DFT results

With rev-vdW-DF2//r2SCAN+rVV10, we obtain for MeOH adsorbed on α-cristobalite SiO2(101) with 2.4 OSiMe3 and 2.4 OH per nm² (0.61 intact molecules per nm²) (remark: not checked against measurements; one of several forms of this termination) an adsorption energy (negative if bound) of -0.71 eV.
Calculations on Cr(CO)₆ adsorbed on Cl-terminated Si(100)-(2×1) with one Cl per dimer atom (0.85 intact molecules per nm²) with RPBE-D3//r2SCAN+rVV10 (remark: not checked against measurements) yield an adsorption energy (negative if bound) of -0.29 eV.